Compound	System	Theory	Remark	Result
a-InZnO (In:Zn = 2:1)	In atom (bonded to 6 O; 3.72 Å from the defect) at interstitial H (charge +1; as a hydroxyl; nearest metals In at 2.6 Å, In at 2.6 Å, In at 2.9 Å, In at 3.4 Å and In at 3.5 Å)	DFT-r2SCAN	such values missed their lab check, which had only other elements; a learned potential made the glass; the sign means little, as η is near 1	C_Q (e²qQ/h) of ¹¹⁵In -276 MHz; asymmetry parameter η of the electric field gradient tensor 0.91
amorphous In-Zn oxide (In:Zn = 5:1)	In atom (bonded to 5 O at 2.08 to 2.22 Å) (the higher in coupling of 2 such), defect-free, quenched sample 5	DFT-r2SCAN	such values missed their lab check, which had only other elements; a learned potential made the glass	C_Q (e²qQ/h) of ¹¹⁵In 271 MHz; asymmetry parameter η of the electric field gradient tensor 0.34
amorphous In-Ga oxide (In:Ga = 1:5)	In atom (bonded to 4 O and 1 H; to 5 O without the defect; 1.80 Å from the defect) at interstitial H (charge -1; as H on metal; nearest metals Ga at 1.7 Å, In at 1.8 Å, Ga at 2.3 Å, In at 2.8 Å and Ga at 3.6 Å)	DFT-r2SCAN	such values missed their lab check, which had only other elements; a learned potential made the glass; usually not the lowest form at this charge	C_Q (e²qQ/h) of ¹¹⁵In -243 MHz; asymmetry parameter η of the electric field gradient tensor 0.43
In-Ga-Zn oxide (amorphous, 3:2:1 metal atomic ratio)	In atom (bonded to 6 O at 2.13 to 2.52 Å), defect-free, quenched sample 5	HSE06 on r²SCAN geometries	such values missed their lab check, which had only other elements; a learned potential made the glass	C_Q (e²qQ/h) of ¹¹⁵In -85 MHz
a-InGaO (In:Ga = 2:1)	In atom (bonded to 6 O; 3.87 Å from the defect) at an O vacancy holding one H (charge -1; as H on metal; the missing O was bonded to 2 In and 2 Ga; nearest metals In at 1.6 Å, In at 2.0 Å, Ga at 2.2 Å, Ga at 3.0 Å and Ga at 3.3 Å)	LAK on r²SCAN geometries	such values missed their lab check, which had only other elements; a learned potential made the glass; it may ionize in a larger cell; metals trap two of the electrons, and in HSE06 such forms are almost never as stable as charge +1; includes a lasting rearrangement of the glass	C_Q (e²qQ/h) of ¹¹⁵In 216 MHz
amorphous In-Ga-Zn oxide (In:Ga:Zn = 5:1:6)	In atom (with a share of the trapped electrons; neighbours O at 2.12, 2.15, 2.16, 2.22 and 2.52 Å; nearest metal Zn at 2.94 Å; 4.73 Å from the defect) at interstitial H (charge -1; as a hydroxyl; nearest metals In at 2.6 Å, In at 2.6 Å, In at 2.6 Å, Ga at 2.7 Å and Zn at 2.9 Å)	HSE06 on r²SCAN geometries	such values missed their lab check, which had only other elements; a learned potential made the glass; it may ionize in a larger cell; metals trap two of the electrons, and in HSE06 such forms are almost never as stable as charge +1; includes a lasting rearrangement of the glass	C_Q (e²qQ/h) of ¹¹⁵In 240 MHz; asymmetry parameter η of the electric field gradient tensor 0.80
In-Ga-Zn oxide (amorphous, 3:1:1 metal atomic ratio)	In atom (bonded to 6 O at 2.10 to 2.28 Å), defect-free, quenched sample 5	DFT-r2SCAN	such values missed their lab check, which had only other elements; a learned potential made the glass	C_Q (e²qQ/h) of ¹¹⁵In 158 MHz; asymmetry parameter η of the electric field gradient tensor 0.84
amorphous In-Ga oxide (In:Ga = 3:1)	In atom (bonded to 5 O; to 6 O without the defect; 2.47 Å from the defect) at an O vacancy holding two H (charge +2; as one H on metal and a hydroxyl; the missing O was bonded to 4 In; nearest metals In at 2.2 Å, In at 2.2 Å, In at 2.2 Å, In at 2.7 Å and In at 3.8 Å)	HSE06 on r²SCAN geometries	such values missed their lab check, which had only other elements; a learned potential made the glass	C_Q (e²qQ/h) of ¹¹⁵In -227 MHz
In-Ga-Zn oxide (amorphous, 2:1:2 metal atomic ratio)	In atom (bonded to 5 O; 3.30 Å from the defect) at an O vacancy holding one H (charge +1; as H on metal; the missing O was bonded to 1 In, 1 Ga and 1 Zn; nearest metals Ga at 1.7 Å, In at 2.3 Å, Zn at 2.4 Å, In at 3.3 Å and Zn at 3.3 Å)	HSE06 on r²SCAN geometries	such values missed their lab check, which had only other elements; a learned potential made the glass	C_Q (e²qQ/h) of ¹¹⁵In -131 MHz
In-Ga-Zn oxide (amorphous, 5:1:3 metal atomic ratio)	In atom (bonded to 6 O at 2.08 to 2.37 Å), defect-free, quenched sample 6	HSE06 on r²SCAN geometries	such values missed their lab check, which had only other elements; a learned potential made the glass	C_Q (e²qQ/h) of ¹¹⁵In 231 MHz
amorphous In-Zn oxide (In:Zn = 1:2)	In atom (bonded to 5 O; 3.71 Å from the defect) at an O vacancy holding two H (charge 0; as two H on metals; the missing O was bonded to 2 In and 1 Zn; nearest metals Zn at 1.8 Å, In at 1.9 Å, In at 2.4 Å, In at 3.1 Å and Zn at 3.6 Å)	LAK on r²SCAN geometries	such values missed their lab check, which had only other elements; a learned potential made the glass	C_Q (e²qQ/h) of ¹¹⁵In 146 MHz
a-InGaO (In:Ga = 1:1)	In atom (with a share of the trapped electrons; neighbours O at 2.09, 2.22, 2.24 and 2.27 Å; nearest metal Ga at 2.66 Å; 2.82 Å from the defect) at an O vacancy holding one H (charge -1; as H on metal; the missing O was bonded to 1 In and 2 Ga; nearest metals Ga at 2.0 Å, Ga at 2.2 Å, In at 2.3 Å, In at 2.8 Å and In at 3.5 Å)	LAK on r²SCAN geometries	such values missed their lab check, which had only other elements; a learned potential made the glass; metals trap two of the electrons, and in HSE06 such forms are almost never as stable as charge +1; includes a lasting rearrangement of the glass	C_Q (e²qQ/h) of ¹¹⁵In -219 MHz; asymmetry parameter η of the electric field gradient tensor 0.27
a-InGaO (In:Ga = 1:2)	In atom (bonded to 6 O; 3.06 Å from the defect) at interstitial H (charge -1; as a hydroxyl; nearest metals Ga at 2.5 Å, In at 2.7 Å, Ga at 2.8 Å, Ga at 3.0 Å and In at 3.1 Å)	DFT-r2SCAN	such values missed their lab check, which had only other elements; a learned potential made the glass; metals trap two of the electrons, and in HSE06 such forms are almost never as stable as charge +1; the sign means little, as η is near 1	C_Q (e²qQ/h) of ¹¹⁵In 111 MHz; asymmetry parameter η of the electric field gradient tensor 0.93
In-Ga-Zn oxide (amorphous, 10:1:1 metal atomic ratio)	In atom (bonded to 5 O; to 6 O without the defect; 2.17 Å from the defect) at an O vacancy (charge 0; the missing O was bonded to 3 In; nearest metals In at 2.1 Å, In at 2.2 Å, In at 2.8 Å, In at 3.6 Å and In at 3.6 Å)	DFT-r2SCAN	such values missed their lab check, which had only other elements; a learned potential made the glass; it may ionize in a larger cell; includes a lasting rearrangement of the glass	C_Q (e²qQ/h) of ¹¹⁵In 251 MHz; asymmetry parameter η of the electric field gradient tensor 0.10
amorphous InGaZnO4 quenched at 3 K/ps	In atom (bonded to 5 O; 2.97 Å from the defect) at an O vacancy with one H 3.7 Å away (charge -1; as H on metal; the missing O was bonded to 1 In, 1 Ga and 2 Zn; the metals nearest to the vacant site are Ga at 1.2 Å, Ga at 1.7 Å, Ga at 2.8 Å, Zn at 3.0 Å and In at 3.3 Å)	DFT-r2SCAN	such values missed their lab check, which had only other elements; a learned potential made the glass; it may ionize in a larger cell; metals trap two of the electrons, and in HSE06 such forms are almost never as stable as charge +1	C_Q (e²qQ/h) of ¹¹⁵In -132 MHz; asymmetry parameter η of the electric field gradient tensor 0.28
amorphous In-Ga-Zn oxide (In:Ga:Zn = 2:1:3)	In atom (bonded to 4 O at 2.04 to 2.12 Å), defect-free, quenched sample 5	DFT-r2SCAN	such values missed their lab check, which had only other elements; a learned potential made the glass; the sign means little, as η is near 1	C_Q (e²qQ/h) of ¹¹⁵In -275 MHz; asymmetry parameter η of the electric field gradient tensor 0.97
In-Ga-Zn oxide (amorphous, 4:1:1 metal atomic ratio)	In atom (bonded to 6 O; 3.59 Å from the defect) at interstitial H (charge -1; as H on metal; nearest metals In at 1.8 Å, In at 2.1 Å, Zn at 3.0 Å, In at 3.1 Å and In at 3.4 Å)	DFT-r2SCAN	such values missed their lab check, which had only other elements; a learned potential made the glass; usually not the lowest form at this charge	C_Q (e²qQ/h) of ¹¹⁵In -201 MHz; asymmetry parameter η of the electric field gradient tensor 0.79
a-InZnO (In:Zn = 1:1)	In atom (bonded to 5 O; to 4 O without the defect; 2.53 Å from the defect) at an O vacancy holding two H (charge +2; as one H on metal and a hydroxyl; the missing O was bonded to 3 In; nearest metals In at 1.9 Å, In at 2.3 Å, In at 2.7 Å, Zn at 3.3 Å and Zn at 3.4 Å)	LAK on r²SCAN geometries	such values missed their lab check, which had only other elements; a learned potential made the glass; includes a lasting rearrangement of the glass	C_Q (e²qQ/h) of ¹¹⁵In -271 MHz
In-Ga-Zn oxide (amorphous, 1:2:1 metal atomic ratio)	In atom (bonded to 6 O; 3.47 Å from the defect) at interstitial H (charge -1; as a hydroxyl; nearest metals Ga at 2.3 Å, Ga at 2.4 Å, In at 2.5 Å, Ga at 2.6 Å and In at 2.9 Å)	HSE06 on r²SCAN geometries	such values missed their lab check, which had only other elements; a learned potential made the glass; metals trap two of the electrons, and in HSE06 such forms are almost never as stable as charge +1; includes a lasting rearrangement of the glass	C_Q (e²qQ/h) of ¹¹⁵In 296 MHz
amorphous In2O3	In atom (bonded to 6 O; 2.37 Å from the defect) at an O vacancy (charge +2; the missing O was bonded to 4 In; nearest metals In at 2.4 Å, In at 2.4 Å, In at 2.4 Å, In at 2.5 Å and In at 3.1 Å)	HSE06 on r²SCAN geometries	such values missed their lab check, which had only other elements; a learned potential made the glass	C_Q (e²qQ/h) of ¹¹⁵In -110 MHz